Computed values

According to r2SCAN meta-GGA, LaSSe (P2_1/c) has a B/G ratio of 1.75, a longitudinal wave velocity of 4.69 km s⁻¹, a shear wave velocity of 2.67 km s⁻¹, an average sound velocity of 2.97 km s⁻¹, a θ_Debye of 304 K and a minimum phonon thermal conductivity of 0.66 W/mK.
According to r2SCAN+rVV10, CaLa4P5 (Immm) has a volume per atom of 27 Å³ per atom.
At the r2SCAN meta-GGA level, Co3Ga16La4 (P4/mmm) shows a CIE L* of 82, a colour parameter a* of 2, a b* coordinate in CIELAB colour space of -1 and a CIELAB chroma C* of 2.
At the r2SCAN meta-GGA level, Co4Hf2P3 (P-62m) shows a net spin moment of 0.1 μ_B/atom.
At the r2SCAN meta-GGA level, CoMn (Pm-3m) shows a dip position in the reflection spectrum of 700 nm and a dip reflectivity R_dip of 41 %.
At the r2SCAN meta-GGA level, AuCuPt2 (R-3m) shows a V_zz at the Cu nucleus of -2.55 ×10²¹ V/m², a η_Q(Cu) of 0.00, an absolute value of eQV_zz/h at the copper nucleus of 13.6 MHz and a frequency of the uppermost Cu NQR line of 6.79 MHz.
At the r2SCAN meta-GGA level, CuLa2Pd2 (Immm) shows an interband contribution to ε_2 at 0.5 eV of 45, an interband contribution to ε_2 at 0.75 eV of 43, an interband contribution to ε_2 at 1 eV of 32, an interband contribution to ε_2 at 1.25 eV of 23, an interband contribution to ε_2 at 1.5 eV of 23 and an interband contribution to ε_2 at 2 eV of 14.
At the r2SCAN meta-GGA level, Sc4IrPt2 (R-3m) shows a bulk modulus B of 126 GPa.